Simulation summary

We ran HSE06 on r²SCAN geometries on a Zn atom (bonded to 4 O; 3.53 Å from the defect) at an O vacancy (charge +2; the missing O was bonded to 1 In, 1 Ga and 1 Zn; nearest metals In at 2.3 Å, Zn at 2.4 Å, Ga at 2.7 Å, Zn at 2.9 Å and Zn at 3.5 Å) in amorphous InGaZnO4 of low density (4.75 g/cm³) (remark: such values missed their lab check; a learned potential made the glass; includes a lasting rearrangement of the glass) and found that its quadrupole coupling C_Q of ⁶⁷Zn is -24.4 MHz.